DFT-LDA gives NiIBr (R3m, no. 160) (remark: doubtful: it includes the strain energy of another functional's geometry) an energy of formation of -0.46 eV/atom.
r²SCAN gives RuTaAg$_{2}$ (Imm2, no. 44) (P = 3 GPa) a density of states within about 0.2 eV of the Fermi level of 0.489 states/eV per atom and a mean Fermi velocity of 4.110 10⁵ m/s.